DFT results

Compound, Symmetry, Method, Remark, Result
antiperovskite ZnFe3N, -, PBE, doubtful, density 7.671 g/cm3; mean nearest-neighbour (NN) spacing 2.039 Å; unit-cell parameter a 3.767 Å; average distance from the Fe site to its 2 nearest neighbors 1.883 Å
AlCo2O4 spinel, -, PBE, -, density 4.938 g/cm3; mean nearest-neighbour (NN) spacing 1.872 Å; unit-cell parameter a 8.251 Å; average distance from the Co site to its 6 nearest neighbors 2.056 Å
Sn2Ge3C3, P3m1, r2SCAN, -, density 6.021 g/cm3; mean nearest-neighbour (NN) spacing 2.005 Å; unit-cell parameter a 3.586 Å; unit-cell parameter c 12.17 Å; average distance from the C site to its 4 nearest neighbors 2.080 Å
SnBaO2, R3m, PBE, -, density 5.472 g/cm3; mean nearest-neighbour (NN) spacing 2.277 Å; unit-cell parameter a 4.217 Å; unit-cell parameter c 17.02 Å; average distance from the Sn site to its 4 nearest neighbors 2.337 Å
Al2LaBO6, R32, PBE, -, density 4.820 g/cm3; mean nearest-neighbour (NN) spacing 1.715 Å; unit-cell parameter a 5.034 Å; unit-cell parameter c 14.12 Å; average distance from the Al site to its 6 nearest neighbors 2.017 Å
GaSbI, P-3m1, PBE+D3(BJ), -, density 6.092 g/cm3; mean nearest-neighbour (NN) spacing 2.922 Å; unit-cell parameter a 4.236 Å; unit-cell parameter c 11.17 Å; average distance from the Sb site to its 9 nearest neighbors 3.190 Å
RuTaN2, P-6, PBEsol, -, density 11.82 g/cm3; mean nearest-neighbour (NN) spacing 2.018 Å; unit-cell parameter a 5.088 Å; unit-cell parameter c 5.827 Å; d_avg (Ru site to first-shell neighbours) 2.125 Å
TiHfSrPbO6, F-43m, PBEsol, -, density 7.929 g/cm3; mean nearest-neighbour (NN) spacing 2.140 Å; unit-cell parameter a 8.026 Å; average distance from the Ti site to its 6 nearest neighbors 1.952 Å
HgCdSe2, P3m1, PBEsol, -, density 6.823 g/cm3; mean nearest-neighbour (NN) spacing 2.647 Å; unit-cell parameter a 4.329 Å; unit-cell parameter c 7.062 Å; average distance from the Se site to its 4 nearest neighbors 2.650 Å
AlScCu2O4, P-3m1, PBEsol, -, density 4.842 g/cm3; mean nearest-neighbour (NN) spacing 1.878 Å; unit-cell parameter a 3.028 Å; unit-cell parameter c 11.36 Å; average distance from the Sc site to its 6 nearest neighbors 2.063 Å
TaBiBa2O6, Pmm2, rev-vdW-DF2, -, density 7.154 g/cm3; mean nearest-neighbour (NN) spacing 2.137 Å; unit-cell parameter a 4.075 Å; lattice constant b 7.990 Å; unit-cell parameter c 5.422 Å; average distance from the Ba site to its 6 nearest neighbors 2.804 Å
TiSi2C3, Cmc2_1, PBEsol, -, density 3.499 g/cm3; mean nearest-neighbour (NN) spacing 1.905 Å; unit-cell parameter a 9.647 Å; lattice constant b 5.585 Å; unit-cell parameter c 4.935 Å; average distance from the Ti site to its 4 nearest neighbors 2.057 Å
Ga2NSb, P3m1, PBE, -, density 6.034 g/cm3; mean nearest-neighbour (NN) spacing 2.310 Å; unit-cell parameter a 3.189 Å; average distance from the Sb site to its 4 nearest neighbors 3.103 Å
SnWSe4, P-6m2, rev-vdW-DF2, -, density 7.422 g/cm3; mean nearest-neighbour (NN) spacing 2.657 Å; unit-cell parameter a 3.514 Å; unit-cell parameter c 12.94 Å; average distance from the Se site to its 3 nearest neighbors 2.657 Å
CSi2, Cm, PBEsol, -, density 2.914 g/cm3; mean nearest-neighbour (NN) spacing 1.905 Å; unit-cell parameter a 14.70 Å; lattice constant b 3.232 Å; unit-cell parameter c 6.735 Å; β (conventional cell) 103.7 °
NbSiC2, Pm, LDA, -, density 5.081 g/cm3; mean nearest-neighbour (NN) spacing 1.919 Å; unit-cell parameter a 5.670 Å; lattice constant b 3.176 Å; unit-cell parameter c 13.16 Å; β (conventional cell) 91.48 °